Simulation summary

r2SCAN run on CoMo₂ in I4/mcm, No. 140 finished: electron-phonon resistivity at 300 K = 66.1 μΩ·cm
r²SCAN+SOC run on InPdAu in C2/m, No. 12 finished: mean atomic volume = 17.5 Å³ per atom
PBEsol run on ordered Mg₁.₅Zn₀.₅IrSi in P3m1, No. 156 (remark: doubtful) finished: phonon-limited resistivity along the c axis at room temperature = 281.5 μΩ·cm
PBEsol run on NaGeAs in P3m1 finished: mean atomic volume = 23.4 Å³ per atom
PBEsol run on MgCrO4 in Cmcm finished: bulk modulus B_0 = 67 GPa
HSE06 run on Hg2MnZnS2Se2 in P1, +3% biaxial strain in the (001) plane finished: calculated band-gap energy = 1.22 eV
r2SCAN run on ordered Rb₀.₅K₀.₅SbS₂ in C2, No. 5, +0.8% biaxial strain in the (001) plane finished: mean atomic volume = 32.0 Å³ per atom
TASK run on GaAuTi in F4̄3m, No. 216, -2.4% biaxial strain in the (001) plane finished: calculated band-gap energy = 0.84 eV
r²SCAN+D3(BJ) run on BiP₃S₂Te₄ in R3m, No. 160 (remark: doubtful: the gap is so narrow that the bands may be crossed or inverted) finished: calculated band-gap energy = 0.14 eV
HSE06 run on In₂B₂AsP₃ in Pm, No. 6 finished: E_form = -0.01 eV per atom
PBEsol run on Al₂RaH₆ in R3m, No. 160 finished: electron effective mass = 0.52 m₀
SevenNet-0 (machine-learned potential) run on BiScBa₂O₆ in R3̄, No. 148, +2% biaxial strain in the (0001) plane, other dimensions held finished: min. optical phonon freq. at Γ (imag. as negative) = 38.61 1/cm
optB86b-vdW run on Sn₃PdSr in Fmm2, No. 42 finished: calculated band-gap energy = 0.00 eV
LDA run on Sb2O5 in Fdd2, -1% biaxial strain in the (001) plane finished: calculated band-gap energy = 1.23 eV; vs observed: Sb2O5 (phase not stated): band gap 3.0 eV (anodic passive film on the metal)
PBEsol run on K₂AsBr₅ in C2, No. 5, on the lattice of K2SbBr5 (remark: without LO-TO splitting) finished: highest-frequency Γ mode without LO–TO splitting = 232 1/cm
MACE-MPA-0 (machine-learned potential) run on InNiRhMg in F4̄3m, No. 216 (remark: without LO-TO splitting) finished: highest-frequency Γ mode without LO–TO splitting = 256 1/cm
LDA run on InB₄NSb₄ in R3m, No. 160 finished: density of states N(E) averaged over approximately E_F ± 0.2 eV = 0.063 states/eV per atom
r²SCAN+D4 run on BaCaBiBr in R-3m finished: relative permittivity ε_r (electronic contribution, averaged over directions) = 5.561, static refractive index n(0) averaged over directions = 2.358, birefringence (n_e − n_o) = -0.153
PBEsol run on RuW in Pm3̄m, No. 221 finished: calculated band-gap energy = 0.00 eV; vs observed: RuW (phase not stated): band gap 0 eV (a metal, no gap)
SCAN+rVV10 run on ZnRb₂Cl₂Br₂ in I4/mmm, No. 139 finished: electron effective mass = 0.48 m₀
LDA run on InSrBa₂C in P4/mmm, No. 123 finished: density of states N(E) averaged over approximately E_F ± 0.2 eV = 1.679 states/eV per atom
r2SCAN run on WRuO₄ in I4₁md, No. 109 finished: mean atomic volume = 10.9 Å³ per atom
r²SCAN+rVV10 run on Mn2Mo in I4/mmm (remark: doubtful) finished: mean atomic volume = 14.3 Å³ per atom
HSE06 run on BeMg3Te4 in Cm finished: calculated band-gap energy = 3.13 eV
r2SCAN run on SrIBr in Pnma, No. 62 finished: E_form = -2.34 eV per atom
PET-OMat-S (machine-learned potential) run on SnCuHf in F4̄3m, No. 216 finished: longitudinal sound speed in the polycrystalline material = 4.128 km/s, transverse elastic wave velocity in the polycrystal = 2.263 km/s, Debye temperature from elastic constants = 277.6 K
HISS run on MgCu2GeTe4 in I-42m, at 6 GPa finished: mean atomic volume = 25.8 Å³ per atom
optB88-vdW run on Ta5Mo3 in Pmm2 finished: calculated band-gap energy = 0.00 eV
HSE06 run on ordered Mg₀.₄Cd₀.₆S in R3m, No. 160, -0.75% biaxial strain in the (0001) plane finished: calculated minimum vertical band gap = 2.694 eV
PET-OMAD-S (machine-learned potential) run on B7NP6 in I-4m2 finished: Voigt–Reuss–Hill shear modulus = 119.2 GPa, Hill-averaged Young's modulus = 292.0 GPa, C11 = 378.4 GPa, C12 = 44.47 GPa, C13 = 97.86 GPa, C33 = 352.3 GPa
r2SCAN run on RuZrSi₂ in R3̄m, No. 166, on the lattice of ZrCoSi2 (remark: without LO-TO splitting) finished: highest-frequency Γ mode without LO–TO splitting = 450 1/cm
DD-r²SCANH run on TlMgGaI2Br4 in C2 finished: calculated minimum vertical band gap = 3.777 eV